Computed values

DFT-PBEsol gives interstitial W (Wᵢ) in WSi₂ (tungsten disilicide) (space group I4/mmm) (remark: not checked against measurements; its lowest form is W on Si's site plus Si interstitial; may not be converged with the cell's size) an E_f,eff (300 °C, stoichiometric composition) of 9.46 eV and a pair binding energy (> 0 is attractive) for W on Si's site and Si interstitial of 1.36 eV.